Calculated properties

| formula | case | method | remark | result |
|---|---|---|---|---|
| Ge at an W site in a-WSi2 | mean of the per-site values | RPBE on r2SCAN geometries | not checked against measurements; a learned potential made the glass; some hops differ from the host atom's; only 2 sites gave a value; sites were chosen for an easy hop of the host's atom | dopant–vacancy pair binding energy, adjacent W vacancy, positive if attractive 0.35 eV |
| Ga at an W site in a-W2C | mean of the per-site values | RPBE on r2SCAN geometries | not checked against measurements; a learned potential made the glass; only 1 site gave a value; sites were chosen for an easy hop of the host's atom | dopant–vacancy pair binding energy, adjacent W vacancy, positive if attractive -1.14 eV; energy barrier for hopping into an adjacent W vacancy 0.68 eV; E_a(vacancy hop) − E_a(W self-hop), from barrier difference minus vacancy binding 0.85 eV |
| Zn on W's site in amorphous W36Si14N50 | mean over sites | r²SCAN | not checked against measurements; a learned potential made the glass; only 1 site gave a value; sites were chosen for an easy hop of the host's atom | dopant–vacancy pair binding energy, adjacent W vacancy, positive if attractive 0.40 eV |
| Li at an W site in a-Ni55W45 | mean of the per-site values | r²SCAN | not checked against measurements; a learned potential made the glass; only 1 site gave a value; sites were chosen for an easy hop of the host's atom | dopant–vacancy pair binding energy, adjacent W vacancy, positive if attractive 0.08 eV; energy barrier for hopping into an adjacent W vacancy 0.16 eV |
| Mg on W's site in amorphous W64B20N16 | mean over sites | r²SCAN | not checked against measurements; a learned potential made the glass; only 2 sites gave a value; sites were chosen for an easy hop of the host's atom | dopant–vacancy pair binding energy, adjacent W vacancy, positive if attractive 0.56 eV |
| B at an W site in a-W50Si20N30 | mean of the per-site values | r²SCAN | not checked against measurements; a learned potential made the glass; some hops don't start from their lowest state; some hops differ from the host atom's; only 2 sites gave a value; sites were chosen for an easy hop of the host's atom | dopant–vacancy pair binding energy, adjacent W vacancy, positive if attractive -0.11 eV; E_a(vacancy hop) − E_a(W self-hop), from barrier difference minus vacancy binding 0.23 eV |
| Ta on W's site in amorphous Ta40W35Si25 | mean over sites | PBEsol on r2SCAN geometries | not checked against measurements; a learned potential made the glass; only 2 sites gave a value; sites were chosen for an easy hop of the host's atom | dopant–vacancy pair binding energy, adjacent W vacancy, positive if attractive -0.03 eV; energy barrier for hopping into an adjacent W vacancy 1.20 eV; E_a(vacancy hop) − E_a(W self-hop), from barrier difference minus vacancy binding -0.27 eV |